Computed values

When orthorhombic CsK2NaGe2Si2 (Pnma, no. 62) is calculated with DFT (r2SCAN), the energy relative to the most stable decomposition products is 11 meV atom⁻¹.
When Li2MoTcO6 (R3) is calculated with r2SCAN+U, the bulk modulus is 149 GPa.
When hexagonal ScZn2Ge3 (P6/mmm, no. 191) is calculated with DFT (r2SCAN), the mean atomic volume is 17 Å^3/atom.
We ran DFT (r2SCAN) on Nd2MgSnO6 (P21/c) and found that its mean atomic volume is 13 Å^3/atom.
When trigonal ZnCrF4 (P3, no. 143) is calculated with r2SCAN+U, the E_f is -2.6 eV per atom.
We ran r2SCAN+rVV10 on monoclinic YPtTiTe5 (P21/m, no. 11) and found that its E_f is -0.9 eV per atom.
When cubic Cd3Co3Fe2O12 (Ia-3d, no. 230) is calculated with r2SCAN+U, the modulus of rigidity (G) is 48 GPa and the modulus of elasticity is 130 GPa.
When orthorhombic Nd2PdPb (Pnma, no. 62) is calculated with DFT (r2SCAN) (remark: 4f moments left out; the magnetic order is undecided), the magnetization M is 0.1 μB/atom.
When rhombohedral Mg4V3O7 (R-3, no. 148) is calculated with r2SCANh, the computed electronic band gap is 3.0 eV.
We ran DFT (r2SCAN) on rhombohedral MgScGaHfO6 (R3, no. 146) (non-spin-polarized) and found that its E_f is -3.2 eV per atom.
When orthorhombic Ta3Fe3Co3ZnAl2 (Imm2, no. 44) is calculated with DFT (r2SCAN), the modulus of rigidity (G) is 119 GPa and the modulus of elasticity is 293 GPa.
When trigonal CuCoSc2O5 (P3m1, no. 156) is calculated with r2SCAN+U+rVV10 (remark: the magnetic order is undecided), the magnetization M is 0.0 μB/atom.
When trigonal SnIrTeSe6 (P-31c, no. 163) is calculated with r2SCAN+rVV10, the largest atom-resolved magnetic moment is 0.17 μB, the magnetization is 0.00 T, the absolute value of the spin polarization at EF is 0.00 % and the energetic preference for ferromagnetism over the lowest-lying alternative ordering is -7 meV per magnetic atom.
When Cr2GeTe3 (P21/m) is calculated with r2SCAN+rVV10, the E_f is -0.3 eV per atom.
We ran DFT (r2SCAN) on tetragonal Ca3Co5Al2Si5 (I4mm, no. 107) and found that its bulk modulus is 114 GPa.
When monoclinic Y2ZrSnO6 (C2, no. 5) is calculated with hybrid DFT (HSE06), the computed electronic band gap is 3.0 eV.